Calculated properties

| compound | symmetry | system | theory | remark | result |
|---|---|---|---|---|---|
| BaPd2Ge | P63/mmc | (11-20) surface, 8.8 Å film | PBEsol | - | specific surface energy 0.96 J/m^2 |
| pyrite-type MgO<sub>2</sub> | - | point defect Cd<sub>Mg</sub>, site fraction 1/16 | r²SCAN | - | substitutional energy 3.97 eV |
| Pd<sub>2</sub>LaBaAs<sub>2</sub> | P-3m1, No. 164 | neutral point defect Vac<sub>Pd</sub>, 24 atoms/cell | r²SCAN | - | density of states within about 0.4 eV of the Fermi energy 0.326 states/eV per atom |
| Ag2Ti2HfS6 | P-31m | neutral S vacancy, 33-atom cell | PBEsol | - | density of states within about 0.4 eV of the Fermi energy 0.514 states/eV per atom |
| KRbGe<sub>2</sub>H<sub>6</sub> | Pm, No. 6 | - | PBEsol | - | ε(0) 7.4 |
| H-phase AlTi<sub>2</sub>C | - | point defect Ru<sub>Al</sub>, site fraction 1/8 | BEEF-vdW | - | density of states within about 0.4 eV of the Fermi energy 0.558 states/eV per atom |
| Ag2ZnSiO4 | I-4 | - | MS0 | - | directional harmonic mean hole mass ⟨1/m<sub>h</sub>*⟩⁻¹ 2.361 m_0 |
| CsVCl6 | F-43m | Mo substituting for V, 1 in 4 | PBEsol | - | net spin magnetic moment per cell 0.999 Bohr magnetons; highest spin magnetic moment among all atomic sites 0.545 Bohr magnetons |
| spinel Ga<sub>2</sub>ZnO<sub>4</sub> | - | point defect Se<sub>Zn</sub>, site fraction 1/4 | vdW-DF3-opt1 | - | substitutional energy 4.74 eV |
| (11-20)-oriented BiInTi<sub>4</sub>N<sub>2</sub> surface | P-6m2, No. 187 | 6.4 Å slab | r²SCAN | - | density of states within about 0.2 eV of the Fermi energy 0.630 states/eV per atom |
| (110)-oriented Al<sub>4</sub>AuSc<sub>5</sub> surface | P4/mmm, No. 123 | 9.5 Å slab | PBEsol | - | specific surface energy 1.41 J/m^2 |
| Cu<sub>4</sub>Pt<sub>2</sub>La<sub>3</sub> | - | (001) thin film, ~8 Å slab cut parallel to the {10-11} planes of the hexagonal parent structure | vdW-DF | - | work function Φ 2.85 eV |
| (100)-oriented Zn<sub>2</sub>Hg<sub>2</sub>CdTe<sub>5</sub> surface | C2, No. 5 | 20.0 Å slab | PBEsol | - | CBM depth below vacuum 4.53 eV |
| ZnCu<sub>2</sub>GeS<sub>2</sub>Te<sub>2</sub> | Fmm2, No. 42 | point defect In<sub>Ge</sub>, site fraction 1/4 | PBEsol | - | density of states within about 0.4 eV of the Fermi energy 0.198 states/eV per atom |
| (110)-oriented Zn<sub>4</sub>AgAu<sub>5</sub> surface | P4/mmm, No. 123 | 4.3 Å slab | HSE06 | doubtful | work function Φ 4.40 eV |
| (100)-oriented HfCs<sub>2</sub>Cl<sub>4</sub>Br<sub>2</sub> surface | C2/m, No. 12 | 19.1 Å slab | PET-MAD-S 1.6 (machine-learned potential) | - | specific surface energy 0.12 J/m^2 |